Simulation summary

We ran r2SCAN+rVV10 on C₈H₇NO₄S (P1̄) and found that its C24 is -13.2 GPa, its C25 is 4.4 GPa, its C26 is -0.6 GPa, its C34 is -9.3 GPa, its C35 is 8.1 GPa and its C36 is -2.4 GPa. When CaCu2 (P6/mmm) is calculated with r2SCAN meta-GGA, the optical absorption per unit volume of a small spherical particle in water between 400 and 700 nm is 24 μm²/μm³ and the optical absorption per unit volume of a small spherical particle in water between 700 and 1350 nm is 8.9 μm²/μm³. When RaAu₂F₁₂ (P4̄m2) is calculated with r2SCAN+rVV10 (remark: elastically unstable), the C11 is 19.0 GPa, the C12 is 20.5 GPa, the C13 is 13.3 GPa, the C33 is 28.6 GPa, the C44 is 4.4 GPa and the C66 is 10.0 GPa. When Ni₇ZnAs₂ (I4/mmm) is calculated with r2SCAN meta-GGA, the Drude plasma frequency is 4.01 eV, the Fermi-surface rms average of vF is 4.00 ×10⁵ m/s, the product of resistivity and mean free path is 13.3 ×10⁻¹⁶ Ω m², the minimum plasma frequency is 3.75 eV, the max. plasma freq. is 4.49 eV and the product of bulk resistivity and mean free path (ρ0λ) along the optimal axis is 10.7 ×10⁻¹⁶ Ω m². We ran r2SCAN meta-GGA on SrAg₆Ge₂ (P4/mmm) and found that its unsigned quadrupole coupling constant (QCC) of Ge is 34.3 MHz and its highest NQR transition frequency for Ge is 5.72 MHz. When CaLa2ZnN (P4/mmm) is calculated with r2SCAN+rVV10, the ⟨ε2^inter⟩ (800–2500 nm) is 18. We ran r2SCAN meta-GGA on Sr2Rh2Sn (C2/c) and found that its C11 is 113 GPa, its C12 is 43.8 GPa, its C13 is 59.9 GPa, its C22 is 85.8 GPa, its C23 is 47.0 GPa and its C33 is 114 GPa. When BaCoRuAs2 (I-4m2) is calculated with r2SCAN meta-GGA, the imaginary part of the interband dielectric function at 3 eV is 8.6 and the imaginary part of the interband dielectric function at 5 eV is 7.7.